DFT results

Formula; Symmetry; Theory; Result
LaPd2Zn10; Fmmm; r2SCAN meta-GGA; "⟨V_Bader⟩(La) 21.7 Å3; ⟨V_Bader⟩(Pd) 17.8 Å3; ⟨V_Bader⟩(Zn) 15.2 Å3"
CaAu3Zn2; Cmcm; r2SCAN meta-GGA; "Au 5d PDOS per atom integrated over occupied states 9.8; centroid of the occupied Au 5d PDOS (E_F = 0) -4.82 eV; Zn 3d PDOS per atom integrated over occupied states 10; centroid of the occupied Zn 3d PDOS (E_F = 0) -7.63 eV"
Ni3Tl2S2; R-3m; r2SCAN meta-GGA; average on-site plus induced spin moment μ_s per Ni 0.21 μ_B
MgNi2Sn4; R-3m; r2SCAN meta-GGA; compression modulus 77 GPa
Fe2OBr2; Fddd; r2SCAN+U shifted to the HSE06 gap; "direct absorption onset at α = 1 μm⁻¹ 3.51 eV; calculated absorption onset energy minus bandgap 0.32 eV; direct absorption onset at α = 10 μm⁻¹ 4.05 eV; 589 nm absorption coefficient due to k-conserving transitions 0.00 per μm; ideal solar cell efficiency for a 0.5 μm thick absorber with direct absorption only 1.4 %"
Mg8NiIr2; C2/m; r2SCAN meta-GGA; product of resistivity and electron mean free path along the least favourable axis 15.6 ×10⁻¹⁶ Ω m²
V2NiB2; P4/mbm; r2SCAN meta-GGA; "CIELAB lightness 77; a* 0.00; yellowness (b*) 3; CIELAB chroma 3"
Li3Mg2TaO6; C2/m; r2SCAN meta-GGA; V/N 9.4 A^3/atom